First-principles data

At the HSE06 level, wurtzite ZnO alloyed with Co at 8.33% of the cation sites (single-domain, fully relaxed Zn44Co4O48 supercell, one special quasi-random structure) (remark: not checked against measurements) shows an elastic modulus C11 of 212 GPa, an elastic modulus C12 of 122 GPa, an elastic modulus C13 of 105 GPa, an elastic modulus C33 of 217 GPa and an elastic modulus C44 of 42 GPa.